Simulation summary

Q: What does optB86b-vdW give for a bilayer of α-In2Se3-type In2S3 (fourfold side up) on α-In2Se3-type In2S3 (fourfold side down) in AbBcA CaBbC stacking (sites labeled bottom to top, uppercase for anions and lowercase for cations) (remark: not checked against measurements)?
A: The interlayer shear mode frequency in the rigid-layer approximation is 14.6 cm^-1 and the rigid-layer compressional mode frequency is 27.2 cm^-1.

Task: estimate the ωB97X-D3(BJ) result for gaseous AgI⁺ (doublet, cation of: silver monoiodide).
Answer: ZPE 0.010 eV and harmonic vibrational wavenumber 162 cm^-1

Q: What does rev-vdW-DF2//r²SCAN+rVV10 give for the reaction SnH2* → Sn* + H2(g) (elimination from an adsorbed fragment; the group's H leaves with one of its own H atoms) bridging neighbouring atoms of two dimers in one row (Si and Si) on otherwise unpassivated Si(001)-(2×1) (lateral cell area of 2.36 nm²) (remark: not checked against measurements; a state with two lone dangling bonds may have a lower, spin-polarized form)?
A: The energy of reaction to the separated products is -0.05 eV, the ΔEr to the adsorbed product state, prior to desorption is -0.13 eV and the product desorption energy is 0.08 eV.

Task: estimate the ωB97X-D3(BJ) result for the exchange reaction ZrF4(g) + AlCl3(g) → ZrClF3(g) + AlCl2F(g).
Answer: new Zr–Cl bond length in the first product 2.34 Å, Mayer bond order of the new Zr-Cl bond in the first product 1.04, first product's Hirshfeld charge on zirconium 0.96 e, d(Al–F) of the new bond in the second product 1.64 Å, Mayer bond order between the newly bonded Al and F atoms in the second product 1.15 and q(Al) (Hirshfeld, second product) 0.64 e

Q: What does r2SCAN give for an O atom (of a hydroxyl; neighbours In at 2.24 Å (which has 6 O), In at 2.25 Å (6 O), In at 2.46 Å (5 O); H at 0.972 Å; 0.97 Å from the defect) at an O vacancy holding two H (charge +2; as one H on metal and a hydroxyl; the missing O was bonded to 4 In; nearest metals In at 2.1 Å, In at 2.2 Å, In at 2.3 Å, In at 2.7 Å and In at 3.6 Å) in amorphous indium gallium zinc oxide with an atomic ratio of In:Ga:Zn = 4:1:1 (remark: not checked against measurements; a learned potential made the glass; includes a lasting rearrangement of the glass; without the cell's charged background, about 0.2 eV higher per unit of positive charge; with the core hole its sign may differ)?
A: The O 1s binding energy shift without final-state effects, relative to the O average in the defect-free film is 1.14 eV and the initial-state O 1s core-level binding energy shift relative to the same atom in the defect-free structure is 1.58 eV.

Q: What does transition-state theory on r²SCAN+rVV10 give for dicarbonyl(cyclopentadienyl)(ethyl)ruthenium adsorbed on AlN(0001) with 0.75 ML NH2 + 0.25 ML NH3 on the surface Al atoms (1.00 nm² slab cell, gas phase at 10 Pa) (remark: not checked against measurements; the polar slab has an unscreened field)?
A: The log10 of the equilibrium site occupancy (fraction of sites) by the intact molecule at 250 °C, neglecting reactions is -8.3.

Task: estimate the ωB97M-V//ωB97X-D3(BJ) result for the gas-phase dissociation Ta(NtBu)(OH)⁻ → Ta(OH) + NtBu⁻ (remark: not checked against measurements).
Answer: dissociation energy (T = 0 K) 6.64 eV

Task: estimate the r²SCAN+rVV10//rev-vdW-DF2 result for HCl on Ir(111) (remark: the same calculation in rev-vdW-DF2 missed its lab check on binding energies).
Answer: ΔG_ads (harmonic approximation, 200 °C, 10 Pa) 0.55 eV, ΔG_ads (harmonic approximation, 300 °C, 10 Pa) 0.74 eV and ΔG_ads (harmonic approximation, 400 °C, 10 Pa) 0.93 eV

Q: What does r2SCAN give for an In atom (bonded to 6 O; 2.72 Å from the defect) at interstitial H (charge -1; as a hydroxyl; nearest metals Ga at 2.5 Å, In at 2.5 Å, In at 2.6 Å, In at 2.7 Å and Zn at 2.8 Å) in amorphous indium gallium zinc oxide with an atomic ratio of In:Ga:Zn = 1:1:4 (remark: such values missed their lab check, which had only other elements; a learned potential made the glass; it may ionize in a larger cell; metals trap two of the electrons, and in HSE06 such forms are almost never as stable as charge +1; includes a lasting rearrangement of the glass)?
A: The ¹¹⁵In nuclear quadrupole coupling constant (C_Q) is 163 MHz and the asymmetry parameter of the nuclear quadrupole interaction is 0.51.

Q: What does harmonic transition-state theory on optB88-vdW//rev-vdW-DF2 give for the reaction W(C2H4)Br4* → WBr4* + C2H4* on W(110) (remark: the same calculation in rev-vdW-DF2 missed its lab check on barriers; only an estimate, as no saddle converged; a reactant or product has no intact minimum)?
A: The log10 of the reverse rate constant in s⁻¹ at 300 °C, per site at unit coverages is 3.2.

Task: estimate the transition-state theory on r²SCAN+rVV10 result for the reaction O-H* + Hf(MeCp)2Me(OMe) → O-Hf(MeCp)2Me* + MeOH (Hf(MeCp)2Me(OMe) = methoxo(methyl)bis(methylcyclopentadienyl)hafnium) at a full inhibitor layer of aniline (bound by aniline + OH* → C6H6N* + H2O; 4.2 per nm²), less one molecule per cell, on OH-terminated amorphous HfO2 (6.7 OH nm⁻²) (1.19 nm² slab cell, gas phase at 10 Pa) (remark: not checked against measurements; a surface atom is drawn up, over an unknown barrier; an unconfirmed saddle; one patch of a glass that a learned potential made; with estimated vibrations).
Answer: lg(r_net / s⁻¹) per site, competing pathways excluded, T = 150 °C -20.3, lg(r_net / s⁻¹) per site, competing pathways excluded, T = 250 °C -17.2 and lg(r_net / s⁻¹) per site, competing pathways excluded, T = 350 °C -15.1

Task: estimate the optB88-vdW//rev-vdW-DF2 result for the reaction IrCl(CO)3(g) + 3/2 SiH2Cl2(g) → IrSi(s) + 1/2 SiCl2(g) + 3 CO(g) + 3 HCl(g) (remark: this method missed its lab check, putting depositions too far uphill).
Answer: reaction energy (electronic) 2.92 eV, thermodynamic driving force as ΔG of reaction at 200 °C, each gas at 1 bar 0.17 eV, thermodynamic driving force as ΔG of reaction at 300 °C, each gas at 1 bar -0.35 eV and thermodynamic driving force as ΔG of reaction at 400 °C, each gas at 1 bar -0.87 eV

Q: What does r²SCAN+rVV10 give for MgO(100) from a bare start, with 11.4 O per nm² substituted, each by 2 F (A = 1.41 nm² per surface cell) (remark: a rebuilt layer, which a real surface needn't reach; the slab may be too thin)?
A: The highest occupied energy level in the top half of the slab with respect to vacuum is -6.87 eV and the vacuum-referenced CBM projected on the upper half of the slab is -1.33 eV.

Q: What does ωB97M-V/SMD//B3LYP-D4 with 12 explicit outer waters give for the aqueous species Au(SO4)(H2O)⁻ (linear, singlet, ligand bound by 1 sulfuryl O; ligand, in any protonation state: sulfate)?
A: The total charge on the outer waters from IAO population analysis is -0.18 e.

Q: What does r2SCAN give for the point defect Au_Nb in Nb (remark: the same calculation in PBEsol missed its lab check)?
A: The elastic dipole P, with Pij = P δij (positive for expansion of the host) is -2.2 eV.

Q: What does r²SCAN+rVV10 give for polar orthorhombic Hf0.5Zr0.5O2 (space group 29) with cation-site Ga at 6.25% and compensating O vacancies on 1.56% of the O sublattice (zero pressure, single Hf15Zr15Ga2O63 SQS realization, uniform (no nucleation or domain walls) switching through the tetragonal phase) (remark: not checked against measurements; the tetragonal structure is distorted)?
A: The ΔEsw (switching barrier) is 45.4 meV per formula unit, the energy of the switched state relative to the initial state, with the dopant sites unchanged is 35.3 meV per formula unit and the Ps = ΔP/2 along the c axis is 44.7 μC/cm2.